Calculated properties

We ran HSE06+SOC on holes in Al2SiO (I-42d) and found that its Seebeck coefficient at 300 K (doping 1e+18 per cm³) is 22 μV/K, its Seebeck coefficient at 300 K (doping 1e+19 per cm³) is 27 μV/K, its Seebeck coefficient at 300 K (doping 1e+20 per cm³) is 52 μV/K and its Seebeck coefficient at 300 K (doping 1e+21 per cm³) is 31 μV/K.